r2SCAN meta-GGA run on CoSi₂ (cobalt disilicide) (No. 225), single additional Zn atom, on a Co site, having kicked out the Co atom finished: distance from the Zn defect atom to the nearest Co site of the perfect lattice = 0.01 angstrom
PBEsol (partly with r2SCAN force constants) + T-matrix and Boltzmann transport run on B4 zinc oxide, chromium atom occupying a zinc lattice site (CrZn), charge state +1, 3 unpaired electrons, free-carrier scattering neglected, defect concentration 1 × 10²⁰ cm⁻³ (remark: the same calculation in r2SCAN missed its lab check on dopants that give free carriers; leaves out scattering by the defect's spin or reorientation; the longest shear waves are probably too slow; the force constants are rough; sensitive to a small gap between the defect's levels) finished: average defect scattering rate of 0.5 THz phonons from mass contrast alone = 0.00053 ns⁻¹, average defect scattering rate of 1 THz phonons from mass contrast alone = 0.0080 ns⁻¹
rev-vdW-DF2//r2SCAN+rVV10 run on alpha-AlF₃ (011̄2), 6-fold coordinated site, ligand transfer F* + AlH(CH3)2 → H* + AlF(CH3)2, which hands H to a top Al atom (originally bonded to 6 F), lateral cell area of 1.92 nm² (remark: r2SCAN+rVV10 missed its lab check on barriers; a higher saddle may lie on the way; a lower path may exist) finished: forward activation energy, relative to the initial state (IS) = 1.02 eV, saddle-point energy relative to the separated reactants = -0.51 eV, Ea,rev (from the adsorbed products) = 2.07 eV, overall energy barrier, desorption included (largest energy rise from any state to any later state) = 2.50 eV
RPBE//rev-vdW-DF2 run on reaction NiCp(NO)* → Ni(NO)* + (Cp)* on Ni-terminated δ-Ni2Si(100) (axes b < a < c) precovered with 5.7 CH3 per nm², simulation cell of 1.05 nm² in the surface plane (remark: the layer rearranges into a higher form than its reference, and a lower one may exist; the reactant is unbound in this method, so this means little) finished: reaction barrier measured from the adsorbed reactant = 1.50 eV
LC-ωPBE-D3(BJ)/SMD//B3LYP-D4 run on the aqueous cleavage of the Si-N bond of Si(NH2)2(OH)-N(SiH3)2 (a cluster model of silicon nitride) by H2PO4⁻, 3 further explicit waters, etchant at 1 mol/L, associative path (remark: this method missed its lab check) finished: relative free energy ΔG of the adduct INT3 at 25 °C with the separated reactants as reference = 4.4 kJ/mol, G(TS4) − G(separated reactants) for Si-N cleavage at 25 °C = 8.3 kJ/mol, Gibbs free energy of the product complex relative to the separated reactants at 25 °C = -15.1 kJ/mol
LAK on r2SCAN geometries run on Ga-Zn-O in the amorphous phase (Ga:Zn at. ratio 1:2), O atom (of those within 4 Å) whose 1s level changes most at an O vacancy (charge 0) (remark: such values missed their lab check; a learned potential made the glass; some sites include a lasting rearrangement of the glass) finished: absolute value of C_Q(¹⁷O), averaged over 28 sites = 3.37 MHz, lowest absolute value of C_Q(¹⁷O) across 28 sites = 1.23 MHz, maximum magnitude of the ¹⁷O quadrupolar coupling constant C_Q over 28 sites = 5.61 MHz, 1σ spread in the magnitude of C_Q(¹⁷O) across 28 sites = 1.15 MHz, average absolute ¹⁷O quadrupole coupling constant C_Q for the 6 sites where O is bonded to 2 Ga and 1 Zn = 4.44 MHz, average absolute ¹⁷O quadrupole coupling constant C_Q for the 5 sites where O is bonded to 1 Ga and 2 Zn = 4.12 MHz
r2SCAN-D4//ωB97X-D3(BJ) run on the reactant complex of the gas-phase ligand exchange NbBr5 + Al(N(CH3)2)3 → Nb(N(CH3)2)Br4 + Al(N(CH3)2)2Br, singlet (remark: not checked against measurements) finished: enthalpy minus the summed enthalpies of the isolated reactants, all at 298 K = -47.8 kJ/mol
HSE06 ΔSCF on r2SCAN+rVV10 geometries run on bare hexagonal La2O3(0001), C atom (bonded to H and 2 C, and to La of the surface) of intact adsorbed acetylacetone (enol), coverage 0.83 per nm² (remark: not checked against measurements; at best metastable, as a reacted form is lower; a little less sure, as it converged slowly) finished: C 1s CLS vs. gaseous acetylacetone (C site bonded to H and 2 C) = -1.87 eV
optB88-vdW//rev-vdW-DF2 run on the reaction MoP(PF3)3* → MoP(PF3)2* + PF3* on Mo/N-terminated β-Mo2N(001) (remark: this method puts whole depositions too far uphill) finished: reaction energy E_rxn, non-interacting separate adsorbates = 0.28 eV
r2SCAN meta-GGA run on (101̄6)[12̄10] STGB in hcp Zr (remark: not checked against measurements) finished: bulk W_sep on the GB planes = 3.68 J/m²
r2SCAN with HSE06 band edges run on zinc-blende gallium phosphide (No. 216), palladium at an interstitial site (Pdᵢ), at the chemical-potential limit giving the lowest formation energy, Δμ(Pd) = -0.68 eV (elemental reference) (remark: a lower state may be missing; not checked against measurements) finished: formation energy at the VBM for charge state 0 = 2.09 eV, midgap formation energy = 2.09 eV
binary-encounter-Bethe (BEB) theory on G0W0 levels//ωB97X-D3(BJ) run on gaseous SiCl2I, name: dichloroiodosilyl radical (remark: not checked against measurements) finished: 70 eV total electron ionisation (EI) cross-section = 15.2 Å², 100 eV total electron ionisation (EI) cross-section = 14.1 Å², 200 eV total electron ionisation (EI) cross-section = 10.5 Å², 500 eV total electron ionisation (EI) cross-section = 5.82 Å², 1000 eV total electron ionisation (EI) cross-section = 3.45 Å²
B2GP-PLYP-D3(BJ)//ωB97X-D3(BJ) run on gas-phase ion-pair formation e⁻ + Ti(NH2)2(NMe2) → Ti(NH2)2⁻ + NMe2⁺ (rearranged) + e⁻ (remark: not checked against measurements; spin-contaminated) finished: thermodynamic threshold energy at 0 K = 9.10 eV
HSE06 on r2SCAN geometries run on In-Ga-O in the amorphous phase (In:Ga at. ratio 1:5), Ga atom (bonded to 5 O; 3.57 Å from the defect) at interstitial H (charge -1; as H on metal; nearest metals Ga at 1.5 Å, Ga at 2.7 Å, Ga at 2.8 Å, Ga at 2.9 Å and Ga at 3.1 Å) (remark: such values missed their lab check; a learned potential made the glass; usually not the lowest form at this charge) finished: ⁷¹Ga quadrupolar coupling constant C_Q = 20.4 MHz
r2SCAN meta-GGA run on In-Zn-O in the amorphous phase (In:Zn at. ratio 2:1), O atom (bonded to 2 In and 2 Zn at 1.98 to 2.19 Å), sample 8, generated by quenching, no defect introduced (remark: such values missed their lab check; a learned potential made the glass) finished: ¹⁷O quadrupolar coupling constant C_Q = -2.30 MHz, quadrupolar asymmetry parameter ηQ = 0.38
HISS run on germanium dangling bond back-bonded to three O atoms with an H atom added, near the interface of GeO₂ on germanium(110), at a depth of 2.0 Å in amorphous GeO₂ from interface 2 (remark: one site in one model; a lower structure may be missing; not checked against measurements) finished: Eb(H) at constant q = 0 (vs. free H atom, Eb > 0 means bound) = 3.59 eV, binding energy Eb with respect to a free H atom (EF at the Ge VBM, Eb > 0 if bound) = 3.59 eV, dissociation energy to release a free H atom with the Fermi level at midgap of Ge (positive if bound) = 3.59 eV, Eb vs. free H atom (EF = EC of Ge, positive if bound) = 3.50 eV
GGA-PBEsol run on Au diffusion along the Σ5 (210)[001] symmetric tilt grain boundary in fcc Rh (remark: the same calculation in r2SCAN missed its lab check) finished: migration energy of the substitutional gold–rhodium vacancy complex along [001] = 1.64 eV, migration energy of the substitutional gold–rhodium vacancy complex along [12̄0] = 1.82 eV, Em(Au_i) along [001], interstitial or interstitialcy = 1.57 eV, Em(Au_i) along [12̄0], interstitial or interstitialcy = 2.17 eV
DD-PBE0 on HSE06 geometries run on rutile TiO2 (P42/mnm), Ni on Ti's site, charge +2, spin 1, about Cs symmetry, nucleus: Ni with 6 O at 1.85 to 1.87 Å, part of the defect, 1.86 Å from the atom with the most spin (remark: a lower, rearranged state exists; the ground state is unsure) finished: ∫(ρ↑ − ρ↓) dV over the atom's Voronoi cell = 0.008 electrons
r2SCAN+rVV10 run on lone P ad-atom on Pt(111) (remark: the program warned about an electronic state) finished: shortest adatom–Pt bond length at the saddle point of the hop with the lowest activation energy = 2.20 angstrom, adatom height at the transition state of the easiest hop, relative to the clean surface's outermost atom = 1.58 angstrom, q_Bader at the saddle point of the easiest hop = 0.47 e, magnitude of the adatom's Hirshfeld spin moment at the transition state of the lowest-barrier hop = 0.00 μ_B
RPBE on rescaled r2SCAN geometries run on Al₂Sc (No. 227), isolated 2.4 nm thick (111) slab, [101̄] transport at 300 K, 21 atomic layers, two Al-terminated surfaces with an as-cut outer Al–Sc interlayer distance of 1.64 Å (remark: not checked against measurements) finished: Sharvin conductance per unit width with EF shifted by -0.2 eV = 15.1 G₀/nm, Sharvin conductance per unit width with EF shifted by -0.1 eV = 14.9 G₀/nm, Sharvin conductance per unit width with EF shifted by +0.1 eV = 10.8 G₀/nm, Sharvin conductance per unit width with EF shifted by +0.2 eV = 10.5 G₀/nm
r2SCAN+rVV10 run on a bilayer of PtSSe (S-Pt-Se from the bottom) on PtS2 with its upper layer shifted 7/12 of the cell's long diagonal from AbC CaB stacking, sites lettered from the bottom, anions in capitals, strained to a common lattice, AbC AbC is at 1/3 (remark: not checked against measurements) finished: bilayer energy minus that of the AbC AbC stacking sequence = 38.33 meV per unit cell, d_int (distance between the layers' facing atomic planes) = 3.069 angstrom, ΔV (top vacuum − bottom vacuum) = 713.3 mV
binary-encounter-Bethe (BEB) theory on G0W0 levels//ωB97X-D3(BJ) run on gaseous ZrBr3, name: zirconium tribromide (remark: not checked against measurements) finished: rate coefficient for ionization by electron impact (Maxwell–Boltzmann distribution, k_BT_e = 2 eV) = 6.7e-16 m³/s, rate coefficient for ionization by electron impact (Maxwell–Boltzmann distribution, k_BT_e = 3 eV) = 5.2e-15 m³/s, rate coefficient for ionization by electron impact (Maxwell–Boltzmann distribution, k_BT_e = 5 eV) = 3.1e-14 m³/s, rate coefficient for ionization by electron impact (Maxwell–Boltzmann distribution, k_BT_e = 10 eV) = 1.4e-13 m³/s
harmonic transition-state theory on optB88-vdW//rev-vdW-DF2 run on Si₂Cl₆* dissociation to 2 SiCl₃* on CoSi(100) (mixed Co/Si termination) with a CH₂CHCH₂ coverage of 2.6 nm⁻², simulation cell of 1.17 nm² in the surface plane (remark: the same calculation in rev-vdW-DF2 missed its lab check on clean surfaces' barriers; may be too fast, as any rise to the separated fragments isn't counted) finished: log10(reaction probability per collision from the gas) at 300 °C, site blocking by the layer ignored = -4.2
HSE06 hybrid DFT run on N vacancy with added H and F near the interface of Al2O3 on GaN(0001), d = 1.5 Å into GaN, interface 1: Ga-polar GaN(0001)/Al₂O₃ (remark: one site in one model; this method missed its lab check) finished: +1/-1 trap level above the GaN valence band edge = 2.83 eV